Relaxed structures from a DFT study of interstitial Be at the Lomer edge dislocation in Si (Fd-3m)

They can include metastable forms and reference structures, such as a clean host or a free molecule. Learned potentials proposed many of the starting structures, and made any amorphous part.

The defect in the dipole's cell (BeSi560, charge +1, net moment 1 μB), relaxed in r2SCAN:
561
Lattice="19.118 -19.3038 -1.9265 19.1181 19.3038 1.9234 0 0 15.3992" pbc="T T T"
Si 19.199 -17.249 -0.001
Si 21.215 -15.867 -0.002
Si 17.39 -15.841 -0.002
Si 15.894 -11.678 -0.001
Si 19.627 -11.74 -0.002
Si 23.469 -11.735 -0.002
Si 12.125 -11.557 -0.002
Si 25.45 -10.373 -0.002
Si 10.192 -10.295 -0.002
Si 14.049 -10.294 -0.002
Si 17.784 -10.317 -0.001
Si 21.551 -10.347 -0.002
Si 8.274 -6.472 0
Si 12.114 -6.474 0
Si 15.825 -6.309 -0.001
Si 19.532 -6.19 -0.005
Si 23.401 -6.174 -0.003
Si 27.37 -6.053 0.002
Si 31.283 -6.039 -0.002
Si 10.194 -5.238 -0.001
Si 6.491 -5.023 -0.001
Si 13.897 -5.024 -0.001
Si 17.578 -4.814 -0.001
Si 21.403 -4.805 -0.002
Si 25.31 -4.771 0.007
Si 33.341 -4.74 -0.002
Si 29.323 -4.58 0
Si 9.002 -1.245 -0.001
Si 11.383 -1.245 0
Si 5.411 -0.765 0
Si 14.971 -0.764 -0.001
Si 1.542 -0.709 0
Si 18.832 -0.7 0.005
Si 22.672 -0.652 0.035
Si 35.908 -0.667 -0.003
Si 26.704 -0.572 0.011
Si 31.97 -0.548 -0.002
Si 18.851 -18.592 1.924
Si 17.579 -14.485 1.923
Si 21.394 -14.496 1.923
Si 19.531 -13.107 1.923
Si 23.395 -13.137 1.923
Si 15.828 -12.99 1.924
Si 10.192 -9.016 1.925
Si 14.049 -9.01 1.923
Si 17.785 -8.98 1.922
Si 21.551 -8.956 1.923
Si 25.452 -8.938 1.923
Si 29.319 -8.934 1.925
Si 8.263 -7.747 1.925
Si 12.124 -7.75 1.924
Si 15.893 -7.622 1.923
Si 19.631 -7.558 1.922
Si 23.471 -7.573 1.924
Si 27.383 -7.494 1.928
Si 10.194 -3.993 1.924
Si 6.583 -3.722 1.924
Si 13.805 -3.722 1.924
Si 17.389 -3.458 1.923
Si 21.22 -3.428 1.918
Si 25.194 -3.362 1.922
Si 33.469 -3.343 1.923
Si 29.333 -3.123 1.927
Si 8.505 -2.478 1.924
Si 11.883 -2.477 1.925
Si 4.987 -2.098 1.925
Si 15.4 -2.097 1.924
Si 19.197 -2.048 1.924
Si 23.091 -2.043 1.932
Si 35.573 -2.019 1.922
Si 27.084 -1.913 1.937
Si 31.576 -1.895 1.924
Si 7.938 1.894 1.924
Si 12.444 1.895 1.925
Si 3.937 2.021 1.925
Si 16.441 2.026 1.927
Si 20.285 2.071 1.938
Si 24.071 2.111 1.926
Si 34.522 2.1 1.922
Si 27.625 2.47 1.924
Si 31.004 2.481 1.925
Si 10.19 3.11 1.924
Si 6.043 3.342 1.924
Si 14.336 3.345 1.925
Si 18.273 3.452 1.928
Si 22.089 3.48 1.922
Si 25.699 3.71 1.916
Si 32.926 3.725 1.923
Si 29.31 3.99 1.922
Si 8.258 7.481 1.924
Si 12.131 7.482 1.925
Si 16.034 7.574 1.926
Si 19.87 7.579 1.932
Si 23.614 7.628 1.925
Si 27.377 7.744 1.922
Si 10.195 8.923 1.925
Si 14.055 8.936 1.925
Si 17.947 8.967 1.928
Si 21.723 8.988 1.924
Si 25.458 9.013 1.923
Si 23.682 12.995 1.923
Si 16.114 13.139 1.925
Si 19.978 13.111 1.924
Si 18.114 14.499 1.924
Si 21.93 14.489 1.924
Si 19.199 -17.249 3.848
Si 21.216 -15.867 3.848
Si 17.391 -15.841 3.848
Si 15.895 -11.677 3.849
Si 19.627 -11.74 3.848
Si 23.468 -11.734 3.848
Si 12.125 -11.557 3.849
Si 25.449 -10.372 3.848
Si 14.049 -10.293 3.849
Si 17.786 -10.315 3.848
Si 21.551 -10.347 3.848
Si 8.274 -6.472 3.849
Si 12.114 -6.474 3.849
Si 15.826 -6.309 3.848
Si 19.533 -6.188 3.845
Si 23.399 -6.169 3.847
Si 27.36 -6.042 3.849
Si 31.282 -6.039 3.849
Si 10.195 -5.238 3.849
Si 6.492 -5.022 3.849
Si 13.897 -5.024 3.849
Si 17.578 -4.814 3.848
Si 21.402 -4.802 3.847
Si 33.34 -4.738 3.848
Si 9.002 -1.245 3.849
Si 11.383 -1.245 3.849
Si 5.411 -0.765 3.85
Si 14.973 -0.765 3.849
Si 1.541 -0.709 3.85
Si 18.844 -0.707 3.85
Si 22.722 -0.664 3.845
Si 35.906 -0.666 3.847
Si 26.672 -0.548 3.848
Si 31.966 -0.544 3.848
Si 7.545 0.545 3.849
Si 12.839 0.545 3.849
Si 3.604 0.668 3.85
Si 16.779 0.67 3.849
Si 20.653 0.712 3.848
Si 24.533 0.76 3.843
Si 34.1 0.768 3.847
Si 28.128 1.241 3.849
Si 30.509 1.245 3.848
Si 10.192 4.571 3.849
Si 6.168 4.739 3.849
Si 25.602 5.015 3.844
Si 33.018 5.026 3.848
Si 29.312 5.237 3.847
Si 8.23 6.034 3.849
Si 12.153 6.035 3.85
Si 23.68 6.312 3.847
Si 27.388 6.465 3.845
Si 31.233 6.472 3.847
Si 21.725 10.323 3.849
Si 25.458 10.295 3.849
Si 14.059 10.371 3.849
Si 19.88 11.744 3.849
Si 23.614 11.683 3.848
Si 22.119 15.845 3.849
Si 18.295 15.869 3.849
Si 20.311 17.252 3.848
Si 25.297 -4.751 3.852
Si 29.321 -4.58 3.852
Si 14.215 4.742 3.85
Si 18.103 4.817 3.853
Si 21.921 4.827 3.853
Si 16.103 6.173 3.851
Si 19.968 6.204 3.851
Si 17.953 10.355 3.852
Si 16.036 11.739 3.851
Si 12.134 11.819 3.85
Si 18.851 -18.592 5.773
Si 17.579 -14.485 5.773
Si 21.394 -14.496 5.773
Si 19.531 -13.107 5.773
Si 23.395 -13.137 5.772
Si 15.828 -12.989 5.773
Si 10.192 -9.016 5.773
Si 14.049 -9.009 5.774
Si 17.786 -8.978 5.773
Si 21.551 -8.955 5.772
Si 25.451 -8.937 5.772
Si 29.317 -8.932 5.772
Si 8.263 -7.747 5.774
Si 12.124 -7.749 5.773
Si 15.894 -7.621 5.774
Si 19.632 -7.555 5.773
Si 23.471 -7.572 5.773
Si 27.381 -7.49 5.772
Si 10.194 -3.992 5.774
Si 6.583 -3.721 5.774
Si 13.803 -3.723 5.774
Si 17.387 -3.458 5.773
Si 21.215 -3.434 5.773
Si 25.169 -3.346 5.772
Si 33.467 -3.341 5.772
Si 29.321 -3.113 5.772
Si 8.505 -2.478 5.774
Si 11.882 -2.477 5.774
Si 4.987 -2.098 5.775
Si 15.399 -2.098 5.773
Si 19.196 -2.052 5.773
Si 23.06 -2.027 5.772
Si 35.572 -2.019 5.772
Si 27.062 -1.899 5.773
Si 31.572 -1.894 5.772
Si 7.938 1.894 5.774
Si 12.446 1.895 5.774
Si 3.938 2.021 5.774
Si 16.446 2.023 5.773
Si 20.305 2.057 5.773
Si 24.102 2.102 5.773
Si 34.523 2.101 5.772
Si 27.625 2.476 5.772
Si 31.005 2.48 5.773
Si 10.191 3.11 5.774
Si 6.043 3.342 5.774
Si 14.34 3.343 5.774
Si 18.285 3.44 5.773
Si 22.113 3.464 5.773
Si 25.703 3.719 5.773
Si 32.927 3.725 5.772
Si 29.314 3.991 5.772
Si 8.258 7.481 5.774
Si 12.131 7.481 5.775
Si 16.034 7.576 5.774
Si 19.875 7.571 5.773
Si 23.613 7.624 5.773
Si 27.375 7.739 5.773
Si 10.196 8.922 5.775
Si 14.055 8.936 5.774
Si 17.951 8.963 5.774
Si 21.724 8.986 5.773
Si 25.457 9.01 5.773
Si 29.308 9.006 5.772
Si 23.682 12.996 5.773
Si 16.113 13.14 5.774
Si 19.978 13.111 5.774
Si 18.114 14.499 5.774
Si 21.93 14.489 5.773
Si 19.199 -17.249 7.698
Si 21.215 -15.867 7.698
Si 17.39 -15.841 7.698
Si 15.895 -11.676 7.698
Si 19.627 -11.74 7.698
Si 23.468 -11.734 7.697
Si 12.125 -11.557 7.699
Si 25.449 -10.372 7.697
Si 10.192 -10.295 7.7
Si 14.049 -10.293 7.699
Si 17.786 -10.315 7.698
Si 21.551 -10.347 7.697
Si 8.274 -6.472 7.699
Si 12.114 -6.474 7.698
Si 15.826 -6.309 7.699
Si 19.533 -6.188 7.701
Si 23.399 -6.169 7.698
Si 27.36 -6.043 7.695
Si 31.282 -6.039 7.695
Si 10.194 -5.238 7.699
Si 6.491 -5.022 7.699
Si 13.897 -5.024 7.698
Si 17.578 -4.814 7.698
Si 21.402 -4.802 7.7
Si 25.297 -4.751 7.692
Si 33.34 -4.739 7.696
Si 29.321 -4.58 7.693
Si 9.002 -1.245 7.699
Si 11.383 -1.245 7.699
Si 5.411 -0.765 7.699
Si 14.973 -0.765 7.698
Si 1.541 -0.709 7.699
Si 18.844 -0.707 7.697
Si 22.722 -0.665 7.7
Si 35.906 -0.666 7.696
Si 26.672 -0.548 7.697
Si 31.966 -0.544 7.696
Si 7.545 0.544 7.699
Si 12.839 0.545 7.699
Si 3.604 0.668 7.699
Si 16.779 0.67 7.698
Si 20.653 0.713 7.697
Si 24.532 0.76 7.703
Si 34.1 0.768 7.696
Si 28.128 1.241 7.695
Si 30.51 1.245 7.697
Si 10.192 4.571 7.699
Si 6.169 4.74 7.699
Si 14.215 4.741 7.698
Si 18.103 4.817 7.694
Si 21.922 4.827 7.693
Si 25.602 5.015 7.701
Si 33.019 5.027 7.696
Si 29.312 5.237 7.698
Si 8.23 6.034 7.699
Si 12.154 6.034 7.698
Si 16.103 6.173 7.697
Si 19.968 6.204 7.696
Si 23.68 6.312 7.699
Si 27.388 6.465 7.701
Si 31.233 6.472 7.697
Si 21.725 10.323 7.697
Si 25.458 10.295 7.697
Si 14.06 10.369 7.699
Si 17.953 10.355 7.696
Si 16.036 11.738 7.698
Si 19.88 11.744 7.698
Si 23.614 11.683 7.697
Si 12.135 11.816 7.699
Si 22.119 15.845 7.698
Si 18.294 15.869 7.698
Si 20.31 17.252 7.698
Si 18.851 -18.592 9.623
Si 17.578 -14.485 9.623
Si 21.394 -14.496 9.622
Si 19.531 -13.107 9.622
Si 23.395 -13.137 9.622
Si 15.828 -12.99 9.623
Si 10.193 -9.013 9.624
Si 14.049 -9.009 9.624
Si 17.785 -8.979 9.625
Si 21.551 -8.957 9.622
Si 25.452 -8.938 9.622
Si 29.319 -8.934 9.619
Si 8.263 -7.746 9.624
Si 12.125 -7.748 9.623
Si 15.894 -7.621 9.624
Si 19.631 -7.558 9.624
Si 23.471 -7.573 9.621
Si 27.384 -7.494 9.617
Si 10.194 -3.993 9.623
Si 6.583 -3.722 9.624
Si 13.805 -3.722 9.623
Si 17.389 -3.458 9.623
Si 21.22 -3.428 9.628
Si 25.194 -3.362 9.622
Si 33.47 -3.343 9.621
Si 29.333 -3.123 9.617
Si 8.505 -2.478 9.623
Si 11.883 -2.477 9.624
Si 4.987 -2.098 9.624
Si 15.4 -2.097 9.623
Si 19.197 -2.047 9.622
Si 23.091 -2.043 9.613
Si 35.573 -2.019 9.621
Si 27.084 -1.913 9.608
Si 31.576 -1.896 9.62
Si 7.937 1.894 9.624
Si 12.444 1.895 9.623
Si 3.937 2.021 9.624
Si 16.441 2.026 9.621
Si 20.285 2.071 9.608
Si 24.071 2.11 9.621
Si 34.522 2.1 9.621
Si 27.625 2.47 9.62
Si 31.004 2.481 9.62
Si 10.19 3.11 9.623
Si 6.042 3.342 9.623
Si 14.336 3.345 9.623
Si 18.273 3.451 9.619
Si 22.089 3.48 9.625
Si 25.698 3.709 9.629
Si 32.927 3.725 9.621
Si 29.31 3.99 9.622
Si 8.258 7.481 9.623
Si 12.131 7.481 9.622
Si 16.035 7.574 9.622
Si 19.87 7.579 9.615
Si 23.614 7.628 9.621
Si 27.377 7.744 9.623
Si 10.196 8.922 9.622
Si 14.055 8.935 9.623
Si 17.947 8.967 9.62
Si 21.723 8.988 9.622
Si 25.458 9.013 9.622
Si 23.682 12.995 9.622
Si 16.113 13.139 9.623
Si 19.978 13.111 9.623
Si 18.114 14.499 9.623
Si 21.929 14.489 9.623
Si 19.198 -17.249 11.548
Si 21.215 -15.867 11.547
Si 17.39 -15.841 11.547
Si 15.894 -11.678 11.548
Si 19.627 -11.74 11.548
Si 23.469 -11.735 11.547
Si 12.125 -11.557 11.548
Si 25.45 -10.373 11.546
Si 10.193 -10.293 11.549
Si 14.049 -10.293 11.548
Si 17.784 -10.317 11.548
Si 21.551 -10.348 11.547
Si 8.274 -6.471 11.549
Si 12.114 -6.473 11.548
Si 15.826 -6.309 11.549
Si 23.402 -6.173 11.548
Si 27.371 -6.053 11.542
Si 31.284 -6.04 11.547
Si 10.195 -5.238 11.549
Si 6.491 -5.022 11.549
Si 13.897 -5.023 11.548
Si 17.578 -4.813 11.547
Si 21.403 -4.804 11.548
Si 25.31 -4.772 11.537
Si 33.342 -4.74 11.547
Si 29.324 -4.58 11.545
Si 9.001 -1.245 11.548
Si 11.383 -1.245 11.549
Si 5.411 -0.765 11.549
Si 14.971 -0.764 11.547
Si 1.542 -0.709 11.549
Si 18.831 -0.701 11.542
Si 22.672 -0.653 11.511
Si 35.908 -0.667 11.546
Si 26.704 -0.572 11.534
Si 31.97 -0.548 11.546
Si 7.545 0.545 11.549
Si 12.837 0.546 11.548
Si 3.604 0.668 11.549
Si 16.772 0.677 11.548
Si 20.627 0.736 11.533
Si 24.588 0.749 11.526
Si 34.101 0.767 11.546
Si 28.141 1.233 11.537
Si 30.521 1.245 11.546
Si 10.191 4.571 11.548
Si 6.168 4.739 11.548
Si 14.213 4.742 11.548
Si 18.101 4.817 11.546
Si 21.901 4.858 11.533
Si 25.601 5.021 11.545
Si 33.018 5.026 11.546
Si 29.31 5.235 11.547
Si 8.23 6.034 11.548
Si 12.152 6.035 11.548
Si 16.101 6.173 11.548
Si 19.951 6.222 11.541
Si 23.678 6.319 11.549
Si 27.389 6.469 11.549
Si 31.232 6.471 11.547
Si 21.724 10.324 11.547
Si 25.457 10.297 11.547
Si 14.06 10.37 11.548
Si 17.954 10.353 11.547
Si 16.037 11.738 11.548
Si 19.879 11.745 11.548
Si 23.614 11.684 11.547
Si 12.134 11.818 11.547
Si 22.119 15.844 11.548
Si 18.295 15.869 11.548
Si 20.311 17.252 11.548
Si 19.532 -6.19 11.551
Si 18.851 -18.592 13.473
Si 17.579 -14.486 13.473
Si 21.394 -14.497 13.472
Si 19.531 -13.107 13.472
Si 23.395 -13.137 13.472
Si 15.828 -12.99 13.473
Si 10.193 -9.013 13.474
Si 14.049 -9.009 13.473
Si 17.783 -8.982 13.473
Si 21.552 -8.957 13.472
Si 25.453 -8.939 13.472
Si 29.319 -8.934 13.472
Si 8.263 -7.746 13.474
Si 12.125 -7.748 13.473
Si 15.894 -7.622 13.473
Si 19.63 -7.561 13.472
Si 23.473 -7.576 13.472
Si 27.384 -7.494 13.472
Si 10.194 -3.992 13.474
Si 6.583 -3.722 13.474
Si 13.803 -3.723 13.474
Si 17.385 -3.459 13.473
Si 21.181 -3.428 13.473
Si 25.215 -3.401 13.471
Si 33.47 -3.344 13.472
Si 29.33 -3.123 13.472
Si 8.505 -2.478 13.473
Si 11.882 -2.477 13.474
Si 4.987 -2.098 13.474
Si 15.397 -2.096 13.473
Si 23.1 -2.112 13.472
Si 19.179 -2.03 13.473
Si 35.573 -2.019 13.472
Si 27.077 -1.912 13.472
Si 31.576 -1.896 13.472
Be 23.612 0.047 13.472
Si 7.937 1.894 13.474
Si 12.444 1.895 13.473
Si 3.937 2.021 13.474
Si 16.441 2.029 13.473
Si 20.295 2.068 13.473
Si 34.521 2.1 13.471
Si 24.046 2.202 13.473
Si 27.641 2.445 13.471
Si 31.006 2.481 13.472
Si 10.19 3.11 13.474
Si 6.043 3.342 13.473
Si 14.335 3.347 13.474
Si 18.277 3.449 13.473
Si 22.051 3.54 13.473
Si 25.744 3.72 13.472
Si 32.928 3.727 13.472
Si 29.309 3.988 13.472
Si 8.258 7.481 13.473
Si 12.131 7.481 13.473
Si 16.033 7.575 13.473
Si 19.87 7.578 13.473
Si 23.611 7.631 13.472
Si 27.377 7.747 13.472
Si 10.195 8.923 13.473
Si 14.054 8.936 13.473
Si 17.948 8.967 13.474
Si 21.72 8.991 13.473
Si 25.457 9.014 13.472
Si 23.682 12.995 13.472
Si 16.114 13.138 13.473
Si 19.978 13.111 13.473
Si 18.114 14.499 13.473
Si 21.929 14.489 13.473
Si 7.545 0.545 15.399
Si 12.837 0.546 15.399
Si 3.604 0.668 15.399
Si 16.772 0.678 15.398
Si 20.627 0.736 15.412
Si 24.588 0.749 15.42
Si 34.101 0.767 15.396
Si 28.14 1.232 15.406
Si 30.52 1.245 15.398
Si 10.192 4.571 15.399
Si 6.168 4.739 15.398
Si 14.213 4.743 15.399
Si 18.101 4.818 15.4
Si 21.901 4.857 15.413
Si 25.601 5.022 15.399
Si 33.018 5.026 15.397
Si 29.31 5.235 15.396
Si 8.23 6.034 15.399
Si 12.152 6.035 15.399
Si 16.1 6.174 15.399
Si 19.952 6.221 15.405
Si 23.678 6.319 15.396
Si 27.39 6.47 15.395
Si 31.232 6.471 15.396
Si 21.724 10.324 15.398
Si 25.457 10.297 15.398
Si 14.06 10.369 15.399
Si 17.954 10.354 15.4
Si 16.037 11.738 15.399
Si 19.879 11.745 15.398
Si 23.614 11.684 15.398
Si 12.134 11.818 15.399
Si 22.119 15.844 15.398
Si 18.295 15.868 15.398
Si 20.311 17.252 15.398
